AcVO4 (No. 88) by r2SCAN => lattice thermal conductivity along a at 600 K by the Boltzmann equation in r2SCAN 2.34 W/(m K), lattice thermal conductivity along b at 600 K by the Boltzmann equation in r2SCAN 2.34 W/(m K), lattice thermal conductivity along c at 600 K by the Boltzmann equation in r2SCAN 1.84 W/(m K), free path beyond which half of the heat is carried at 600 K by the Boltzmann equation in r2SCAN 10.5 nm, mean lattice thermal conductivity with one isotope of each element at 600 K by the Boltzmann equation in r2SCAN 2.18 W/(m K), share of the heat-carrying phonons' scattering that is by four-phonon collisions at 600 K by the Boltzmann equation in r2SCAN 12.0 %
M′-type SmTaO4 by r2SCAN => lattice thermal conductivity along a at 600 K by the Boltzmann equation in r2SCAN 4.20 W/(m K), lattice thermal conductivity along b at 600 K by the Boltzmann equation in r2SCAN 3.05 W/(m K), lattice thermal conductivity along c at 600 K by the Boltzmann equation in r2SCAN 4.19 W/(m K), free path beyond which half of the heat is carried at 600 K by the Boltzmann equation in r2SCAN 14.6 nm, mean lattice thermal conductivity with one isotope of each element at 600 K by the Boltzmann equation in r2SCAN 3.85 W/(m K), share of the heat-carrying phonons' scattering that is by four-phonon collisions at 600 K by the Boltzmann equation in r2SCAN 8.0 %